Within PBEsol on rescaled r2SCAN geometries (VASP), Sb on Si's site at the double Shockley stacking fault (6,2) on (0001) in SiC (P63mc) (4H polytype, Zhdanov numbers counted towards the Si face, charge +1, relative to its hexagonal site in the bulk on the polar fault's lower-energy side) (remark: not checked against measurements; uncertain by about 0.01 eV from the potential step across the fault) is found to have a relative defect energy ΔE at a cubic (k) site 0.9 Å from the fault mid-plane towards the anion-polar face of 0.115 eV, an E_seg (cubic stacking, 1.6 Å from the fault midplane toward the cation face) of 0.179 eV and a relative defect energy ΔE at a cubic (k) site 3.5 Å from the fault mid-plane towards the anion-polar face of 0.050 eV. Bismuth on an arsenic site at a coherent twin boundary (CTB) on (111) in AsB (F-43m, cubic) (rotational twin, q = 0, referenced to the corresponding bulk site) was studied in r2SCAN (VASP) (remark: not checked against measurements), where its segregation energy in a hexagonally stacked layer 1.1 Å from the fault centre towards the cation face equals -0.104 eV, its relative defect energy ΔE at a cubic (k) site 1.7 Å from the fault mid-plane towards the anion-polar face equals -0.026 eV, its E_seg (cubic stacking, 3.8 Å from the fault midplane toward the cation face) equals 0.004 eV, its relative defect energy ΔE at a cubic (k) site 4.5 Å from the fault mid-plane towards the anion-polar face equals 0.001 eV and its E_seg (cubic stacking, 6.6 Å from the fault midplane toward the cation face) equals 0.000 eV.